[optB88-vdW] In2GaAlO4 (P-31m) (remark: doubtful): density of states within about 0.4 eV of the Fermi level = 0.046 states/eV per atom
[DFT-PBE] Ir₂NbO₈Ti (Cmmm): density of states within about 0.4 eV of the Fermi level = 0.348 states/eV per atom